* hydroxylated monoclinic HfO2(001), with 7.6 bridging OH per nm², surface O atom (bonded to 2 Hf, and to Al of the adsorbate; 0.4 Å below the adsorbate-free surface's top heavy atom) beside reacted AlCl3 (split into AlCl2 (on Hf and O) and Cl (on Hf)), coverage 0.95 per nm²: r²SCAN on r²SCAN+rVV10 geometries (remark: other products may be lower) Q_Bader of O (ground state) -1.41 e, Bader charge on O in the core-hole state, including the charge of the hole -0.84 e